Simulation summary

compound  symmetry  functional  result
Hf2InGa  P4/mmm  r²SCAN  nearest neighbours (Hf–Ga) 2.89 Å; nearest neighbours (In–In) 3.04 Å
Mg<sub>3</sub>In<sub>7</sub>  C2/m  r²SCAN  nearest neighbours (Mg–In) 3.16 Å; nearest neighbours (In–In) 3.19 Å